DFT results

Calculations on the reaction Co(tmeda)Cl* → CoCl* + tmeda* on Co/Si-terminated CoSi2(110) (tmeda: tetramethylethylenediamine) with rev-vdW-DF2 (remark: DFT didn't follow the whole path) yield a length of the breaking Co-N bond in the transition state of 2.73 angstrom, a magnitude of the imaginary frequency at the transition state in the rigid-slab approximation of 74 cm-1, a Bader charge on the adsorbate in the transition state (net) of -0.30 e and a ZPE correction to the forward barrier of -0.03 eV.